| formula | symmetry | system | functional | remark | result |
|---|---|---|---|---|---|
| tetragonal Mg3H2Cl4 | I4/mmm | neutral vacant magnesium site (Va_Mg) (6-fold site), periodic cell with 36 atoms | PBE0@PBE | - | calculated highest occupied to lowest unoccupied eigenvalue gap 3.859 eV; net spin magnetic moment per cell 2 μ_B; maximum local spin moment 0.244 μ_B |
| orthorhombic ordered Si0.5Ge0.5 | Pmc21 | neutral vacant silicon site (Va_Si) (next to 3 Ge and 1 Si), periodic cell with 24 atoms | MS2 | - | calculated highest occupied to lowest unoccupied eigenvalue gap 0.000 eV |
| monoclinic ordered MoS0.75Te1.25 | Cm | neutral vacant tellurium site (Va_Te) (site 2 of 5), periodic cell with 24 atoms | r2SCAN+rVV10 | - | calculated highest occupied to lowest unoccupied eigenvalue gap 0.041 eV |
| InGa4Al2Sb7 | Cm | neutral Ga-on-Al antisite (site 1 of 2), 42-atom cell | TPSS | - | calculated highest occupied to lowest unoccupied eigenvalue gap 0.000 eV |
| PbCdSTe | R3m | As substituting for Te, 25% As | PBEsol | - | calculated highest occupied to lowest unoccupied eigenvalue gap 0.000 eV |
| rhombohedral AlInAsSb | R3m | neutral vacant indium site (Va_In), periodic cell with 28 atoms | PBE+D3(BJ) | doubtful: the moment doesn't fit the electron count, so bands are partly filled on this k-mesh | calculated highest occupied to lowest unoccupied eigenvalue gap 0.000 eV |
| H2MnO2 | - | 2D form | PBEsol | - | calculated highest occupied to lowest unoccupied eigenvalue gap 0.071 eV |
| trigonal Pb2SnSi3Ge6 | P31m | antimony substitutional on lead (Sb_Pb), site fraction 1/6 | optB88-vdW | - | calculated highest occupied to lowest unoccupied eigenvalue gap 0.000 eV |
| rhombohedral ordered Ba0.75Sr0.25Si2 | R32 | neutral barium self-interstitial (Ba_i), periodic cell with 24 atoms | PBEsol | - | calculated highest occupied to lowest unoccupied eigenvalue gap 0.000 eV |
| InN | - | sulfur substitutional on nitrogen (S_N), doped with 6.25% sulfur | PBEsol | - | calculated highest occupied to lowest unoccupied eigenvalue gap 0.000 eV |
| Sc2TaNbO8 | P2 | Hf substituting for Sc (site 1 of 2), 1 in 4 | PBE0 | - | calculated highest occupied to lowest unoccupied eigenvalue gap 0.000 eV; net spin magnetic moment per cell 1 μ_B; maximum local spin moment 0.369 μ_B |
| monoclinic Cu2GeSe3 | Cc | neutral vacant selenium site (Va_Se) (site 3 of 3), periodic cell with 36 atoms | RPBE | - | calculated highest occupied to lowest unoccupied eigenvalue gap 0.112 eV |
| AgGaTe2 | I-42d | Pb substituting for Ag, 1 in 8 | PBEsol | - | calculated highest occupied to lowest unoccupied eigenvalue gap 0.000 eV |
| monoclinic SnSi5Ge6 | Pm | neutral vacant silicon site (Va_Si) (site 5 of 5), periodic cell with 24 atoms | GFN1-xTB (tight binding) | - | calculated highest occupied to lowest unoccupied eigenvalue gap 0.000 eV |
| rhombohedral ZnCdAsCl | R3m | - | LDA | - | calculated highest occupied to lowest unoccupied eigenvalue gap 0.000 eV |
| cubic Mg2Ge | - | - | PBE+D3(BJ) | - | calculated highest occupied to lowest unoccupied eigenvalue gap 0.101 eV |